Computed values

1. Pd4InSn2Sb (space group I4/mmm): DFT-HSE06 volume per atom 20.6 Å3/atom